Simulation summary

PBE0-D3(BJ)//ωB97X-D3(BJ) run on gas-phase dissociative electron attachment e⁻ + SbMe2 → SbMe + CH3⁻ (remark: not checked against measurements) finished: Eth (thermochemical, 0 K) = 2.33 eV
ωB97M-V/SMD//B3LYP-D4 run on second transition state for In–N bond cleavage in the InN cluster model In(OH)F(H2O)-NHIn(OH)2(H2O) by HF and H3O⁺ in aqueous solution, 3 further explicit waters, etchant at 1 mol/L, its parts already together, a path on which the metal first binds the new group; at this point: In-N breaks and H transfer finished: In(central)–N(leaving) Wiberg index = 0.10, partial charge on the central In from IAO population analysis = 1.66 e, IAO partial charge of the leaving nitrogen atom = -1.01 e
RPBE//rev-vdW-DF2 run on the reaction Al(C2H5)2Br* → Al(C2H5)2* + Br* on Al/Sc-terminated Al3Sc(111) (remark: an earlier saddle may be higher; no saddle was found on the path) finished: activation energy along the proposed path, from the adsorbed reactant = 0.01 eV, E_max(proposed path) − E(gas-phase reactant) = -0.51 eV
PBEsol on r2SCAN+rVV10 geometries run on Gd in place of Hf at the head-to-tail 90° domain wall on (011) in polar orthorhombic (Pca21) HfO2, a twin that exchanges b and c, by the operation (a,c,b), charge -1, defect at (0.5, 0.5, 0) of the non-polar parent's cell, one defect per 74 Å² of wall (remark: not checked against measurements; the two domains differ here, though by symmetry they shouldn't; the periodic cell distorts the wall's potential step; uncorrected for its images' field, which can attract the wall) finished: magnitude of the defect energy difference between the two domains = 0.031 eV